Crystal & Symmetry & Case & Functional & Remark & Result \\
\hline
ordered Cd$_{0.25}$Zn$_{0.75}$Se & Amm2 & interstitial Se (Se$_{i}$), at the allowed chemical potentials that minimize its formation energy & r2SCAN+rVV10 with HSE06 band edges & - & charge-state +2 formation energy (E$_F$ at the VB maximum) 1.97 eV; charge-state +1 formation energy (E$_F$ at the VB maximum) 1.49 eV; charge-state 0 formation energy (E$_F$ at the VB maximum) 1.68 eV; charge-state -1 formation energy (E$_F$ at the VB maximum) 4.27 eV; charge-state -2 formation energy (E$_F$ at the VB maximum) 6.58 eV \\
NaY(PO$_4$)F & C2/m & H interstitial defect (H$_{i}$), at the allowed chemical potentials that minimize its formation energy & r2SCAN with HSE06 band edges & - & charge-state +1 formation energy (E$_F$ at the VB maximum) -2.05 eV; charge-state 0 formation energy (E$_F$ at the VB maximum) 3.61 eV; charge-state -1 formation energy (E$_F$ at the VB maximum) 7.42 eV \\
ordered ZnTe$_{0.2}$Se$_{0.8}$ & I$\bar{4}$m2 & Te vacancy (V$_{Te}$), at the allowed chemical potentials that minimize its formation energy & r2SCAN with HSE06 band edges & - & charge-state +2 formation energy (E$_F$ at the VB maximum) -0.16 eV; charge-state +1 formation energy (E$_F$ at the VB maximum) 1.25 eV; charge-state 0 formation energy (E$_F$ at the VB maximum) 1.81 eV \\
cubic InP & F$\bar{4}$3m & Ag interstitial defect (Ag$_{i}$), at the allowed chemical potentials that minimize its formation energy & r2SCAN+rVV10 with HSE06 band edges & - & charge-state +1 formation energy (E$_F$ at the VB maximum) 0.60 eV; charge-state 0 formation energy (E$_F$ at the VB maximum) 2.01 eV \\
α-Tb$_2$S$_3$ & - & substitutional Y impurity at the Tb site (Y$_{Tb}$), 4c position, (x, y, z) = (0.01, 0.25, 0.19), growth chemical potentials minimizing the defect's E$_{form}$ & r2SCAN with HSE06 band edges & - & charge-state +2 formation energy (E$_F$ at the VB maximum) 0.59 eV; charge-state 0 formation energy (E$_F$ at the VB maximum) -0.01 eV \\
ordered Ge$_{0.5}$Si$_{0.5}$O$_2$ & P3$_1$21 & Ge on the Si site (Ge$_{Si}$), at the allowed chemical potentials that minimize its formation energy & r2SCAN with HSE06 band edges & further charges may be stable & charge-state 0 formation energy (E$_F$ at the VB maximum) 0.31 eV \\
2H-WSe$_2$ & P6$_3$/mmc & substitutional Sc impurity at the W site (Sc$_{W}$), at the allowed chemical potentials that minimize its formation energy & r2SCAN+rVV10 with HSE06 band edges & further charges may be stable & charge-state +1 formation energy (E$_F$ at the VB maximum) 2.69 eV; charge-state 0 formation energy (E$_F$ at the VB maximum) 2.39 eV; charge-state -1 formation energy (E$_F$ at the VB maximum) 2.82 eV; charge-state -2 formation energy (E$_F$ at the VB maximum) 3.63 eV \\
ZnBe$_3$Se$_4$ & P$\bar{4}$3m & substitutional N impurity at the Se site (N$_{Se}$), at the allowed chemical potentials that minimize its formation energy & r2SCAN with HSE06 band edges & - & charge-state 0 formation energy (E$_F$ at the VB maximum) 2.82 eV; charge-state -1 formation energy (E$_F$ at the VB maximum) 3.01 eV \\
Bi$_4$Ti$_3$O$_{12}$ & Pc & substitutional Sn impurity at the Bi site (Sn$_{Bi}$), lattice site 2a (0.45 0.25 0.74), growth environment most favourable for its incorporation & r2SCAN with HSE06 band edges & - & charge-state +1 formation energy (E$_F$ at the VB maximum) -1.10 eV; charge-state 0 formation energy (E$_F$ at the VB maximum) 1.76 eV; charge-state -1 formation energy (E$_F$ at the VB maximum) 3.76 eV \\
AgZnPS$_4$ & Pna2$_1$ & interstitial S (S$_{i}$), at the allowed chemical potentials that minimize its formation energy & r2SCAN with HSE06 band edges & - & charge-state +2 formation energy (E$_F$ at the VB maximum) 0.58 eV; charge-state 0 formation energy (E$_F$ at the VB maximum) 1.54 eV; charge-state -2 formation energy (E$_F$ at the VB maximum) 6.78 eV \\
tetragonal scheelite BiVO$_4$ & I4$_1$/a & O vacancy (Vac$_{O}$), at the allowed chemical potentials that minimize its formation energy & r2SCAN with HSE06 band edges & further charges may be stable & charge-state +2 formation energy (E$_F$ at the VB maximum) -3.76 eV; charge-state +1 formation energy (E$_F$ at the VB maximum) -1.27 eV \\
LiNbO3-type ZnTiO$_3$ & R3c & Ti on the Zn site (Ti$_{Zn}$), at the allowed chemical potentials that minimize its formation energy & r2SCAN with HSE06 band edges & further charges may be stable & charge-state +2 formation energy (E$_F$ at the VB maximum) -6.27 eV; charge-state +1 formation energy (E$_F$ at the VB maximum) -2.77 eV \\
LaSb$_3$Te$_6$ & P2$_1$/m & substitutional F impurity at the Te site (F$_{Te}$), Wyckoff 2e, fractional coordinates (0.6, 0.25, 0.92), defect formation energy minimized over allowed chemical potentials & r2SCAN+rVV10 with HSE06 band edges & - & charge-state +1 formation energy (E$_F$ at the VB maximum) 1.07 eV; charge-state 0 formation energy (E$_F$ at the VB maximum) 1.46 eV; charge-state -1 formation energy (E$_F$ at the VB maximum) 1.86 eV \\
ordered Hg$_{0.5}$Zn$_{0.5}$S & Cm & S on the Zn site (S$_{Zn}$), lattice site 2a (0.49 0 0.48), growth environment most favourable for its incorporation & r2SCAN with HSE06 band edges & further charges may be stable & charge-state +4 formation energy (E$_F$ at the VB maximum) 1.03 eV; charge-state +3 formation energy (E$_F$ at the VB maximum) 0.91 eV; charge-state +2 formation energy (E$_F$ at the VB maximum) 1.04 eV; charge-state +1 formation energy (E$_F$ at the VB maximum) 1.36 eV; charge-state 0 formation energy (E$_F$ at the VB maximum) 2.01 eV \\
CaAcAgTe$_3$ & P2$_1$/m & Ac on the Ca site (Ac$_{Ca}$), at the allowed chemical potentials that minimize its formation energy & r2SCAN+rVV10 with HSE06 band edges & - & charge-state +1 formation energy (E$_F$ at the VB maximum) -0.45 eV; charge-state 0 formation energy (E$_F$ at the VB maximum) 1.00 eV \\
ordered Ge$_{0.1875}$Si$_{0.8125}$ & P1 & substitutional As impurity at the Ge site (As$_{Ge}$), lattice site 1a (0.87 0.55 0.73), growth environment most favourable for its incorporation & r2SCAN with HSE06 band edges & further charges may be stable & charge-state +1 formation energy (E$_F$ at the VB maximum) -0.18 eV; charge-state 0 formation energy (E$_F$ at the VB maximum) 0.90 eV \\